Compound  System  Theory  Remark  Result
substitutional F at the O site in a-InGaZnO with In:Ga:Zn = 2:1:3  at an O site originally bonded to Ga at 1.78 Å, Zn at 1.88 Å, Zn at 1.97 Å  DFT-HSE06  a learned potential made the glass; not checked against measurements; one site in one model  transition level (+/−) below Ec -0.69 eV
molecule of O2 occupying an interstice of the amorphous InGaZnO4 network  mean over sites beside voids  HISS  a learned potential made the glass; not checked against measurements, and a related check on crystals missed  transition level (0/2−) below Ec 1.04 eV; acceptor level (0/−) below Ec 1.24 eV; double acceptor level (−/2−) below Ec 0.82 eV